DFT results

We ran PBEsol on Cs1 La1 S2 (No. 166) (+1.6% biaxial strain parallel to (112̄0), zero out-of-plane strain) (remark: doubtful) and found that its electron band mass is 0.57 m₀.
We ran r2SCAN on In1 N5 Sc3 Y1 (No. 44) and found that its electron band mass is 0.34 m₀.
When C₆H₈N₂O₂Se (No. 14) is calculated with r²SCAN+D3(BJ), the electron band mass is 1.40 m₀.
When Al3BP3Sb (Amm2) is calculated with r2SCAN, the electron band mass is 0.36 m₀.
When Ca3 Hf1 O7 Ti1 (No. 107) is calculated with PBEsol, the electron band mass is 0.65 m₀.
We ran rVV10 on C₆H₆S₆ (No. 14) ([010] axis strained uniaxially by +1.6%) and found that its electron band mass is 1.53 m₀.
We ran PBEsol on Ag3 S4 Ti1 Tl1 (No. 215) and found that its electron band mass is 1.03 m₀.
When Cd1 Cl6 Cs1 Y1 (No. 149) (fixed CsScCdCl₆ cell) is calculated with r2SCAN, the electron band mass is 0.79 m₀.
When Ba1 Bi1 Hg1 Rb1 (No. 216) is calculated with optB88-vdW, the electron band mass is 0.17 m₀.
When Br2 I2 Li2 Zn1 (No. 1) ([010] axis strained uniaxially by -1%) is calculated with PBEsol, the electron band mass is 0.36 m₀.
When Bi4 Lu2 O9 (No. 12) is calculated with PBEsol, the electron band mass is 1.19 m₀.
We ran r²SCAN+D3(BJ)-ATM on Al1 Lu2 O6 Sc1 (No. 12) (uniaxially strained by +3% along [010], zero transverse strain) and found that its electron band mass is 0.60 m₀.